{"formula": "GeSi4H2", "sg": "P-3m1", "xc": "the study of doping limits (r2SCAN+rVV10, against HSE06's band edges)", "p-type doping limit relative to the valence band maximum [eV]": -1.05, "n-type Fermi-level pinning position below the conduction band edge [eV]": -0.28}
{"formula": "Rh2NbAl", "sg": "P4/mmm", "xc": "r2SCAN", "volume per atom [Å³ per atom]": 14.4}
{"formula": "CsKLi4Se2S", "sg": "C2/m", "xc": "HSE06", "volume per atom [Å³ per atom]": 23.3}
{"formula": "Ba2SrH4Cl2", "sg": "I4/mmm", "xc": "an estimate of Ce³⁺'s light (r2SCAN+U ΔSCF and a learned potential's force constants, scaled to measurement)", "est. Ce(III) 5d-to-4f transition energy in emission [eV]": 1.70}
{"formula": "AlMoO3", "sg": "P21/m", "xc": "r2SCAN+U", "shear modulus [GPa]": 62, "Young's modulus E [GPa]": 160}
{"formula": "BaMgPF(101)", "sg": "P4/nmm", "xc": "r2SCAN", "E_surf [J/m^2]": 0.74}
{"formula": "Ti7B4O3", "sg": "Immm", "case": "(001) surface, slab: large", "xc": "RPBE", "RPBE adsorption energy of H [eV]": 0.15}
{"formula": "pyrochlore Ca2Ru2O7", "xc": "r2SCAN+rVV10", "volume per atom [Å³ per atom]": 11.9}
{"formula": "Ca3Sn2GeTe6(01-14)", "sg": "P-3m1", "xc": "r2SCAN+rVV10", "E_surf [J/m^2]": 0.40}
{"formula": "CaHf31C16N16", "sg": "R3m", "xc": "r2SCAN", "density ρ [g/cc]": 12.81, "E_compound − E_competing phases [meV atom⁻¹]": 27, "cohesion energy [eV per atom]": 7.75, "density of states at the Fermi level [per eV per atom]": 0.18}
{"formula": "BaCuSeCl", "sg": "P4/nmm", "xc": "r2SCAN", "E_form [eV per atom]": -1.65}
{"formula": "Mn3Si", "sg": "P42/n", "xc": "r2SCAN", "largest site-resolved magnetic moment [μ_B]": 3.54, "net magnetization [T]": 0.00, "modulus of the electron spin polarization P(E_F) [%]": 0.00, "FM stabilisation energy against the most favourable competing order [meV per magnetic atom]": -65.6, "measured": "Mn3Si (D0_3, Fm-3m): ordered moment 0.19 μB (for Mn, 4.2 K, B/D sites)"}
{"formula": "Mo5O12", "sg": "P2_13", "xc": "r2SCAN+U", "calculated E_g^dir [eV]": 2.33}
{"formula": "La5Bi3", "sg": "P6_3/mcm", "xc": "r2SCAN+rVV10", "density ρ [g/cc]": 8.06, "E_compound − E_competing phases [meV atom⁻¹]": 12, "cohesion energy [eV per atom]": 4.61, "density of states at the Fermi level [per eV per atom]": 0.72}
{"formula": "Pt5Ag4B", "sg": "Cm", "xc": "r2SCAN", "density ρ [g/cc]": 15.45, "cohesion energy [eV per atom]": 4.72, "density of states at the Fermi level [per eV per atom]": 0.335}
{"formula": "W2SiB2(001)", "sg": "Pmmn", "xc": "r2SCAN", "E_surf [J/m^2]": 1.25}
{"formula": "Ra3AcHf2Zr2O12", "sg": "Pn-3m", "case": "neutral oxygen vacancy (V_O)", "xc": "r2SCAN", "total magnetic moment change ΔM upon vacancy formation [μ_B]": 0.00}
{"formula": "CaTeO4", "sg": "P2/c", "case": "neutral oxygen vacancy (V_O)", "xc": "r2SCAN", "total magnetic moment change ΔM upon vacancy formation [μ_B]": 0.00}
{"formula": "GeSiTe", "sg": "Cmcm", "xc": "r2SCAN+D4", "incompressibility [GPa]": 34}
{"formula": "LuScIn4O4", "sg": "R-3m", "xc": "r2SCAN", "shear modulus [GPa]": 22, "Young's modulus E [GPa]": 59}
{"formula": "Mg2Zn3O5", "sg": "Pna21", "case": "(100) surface", "xc": "r2SCAN", "E_surf [J/m^2]": 1.26}
{"formula": "TiPt6Sn", "sg": "R-3m", "xc": "r2SCAN", "incompressibility [GPa]": 235}
{"formula": "Pd4Pb", "sg": "I4/m", "case": "(231) surface", "xc": "r2SCAN", "work function φ [eV]": 4.63}
{"formula": "Ag3TiTaS6", "sg": "P3", "xc": "r2SCAN+rVV10", "density ρ [g/cc]": 5.40, "E_compound − E_competing phases [meV atom⁻¹]": 70, "cohesion energy [eV per atom]": 4.49}